Simulation summary

Within r2SCAN, an orthorhombic Ba1 Ca1 Gd1 Nb1 O6(100) slab in P222 is found to have a surface energy of 1.01 J/m².

a hexagonal Co3 Mg2 Si1(10-10) slab in P6_3/mmc was studied in r2SCAN, where its surface energy equals 1.81 J/m².

a hexagonal Ag1 Ca1 Ge1(21-31) slab in P-62m was studied in r2SCAN, where its surface energy equals 0.89 J/m².

The (201) surface of In4SiS4 in Pa-3 was studied in r2SCAN, where its surface energy equals 0.72 J/m².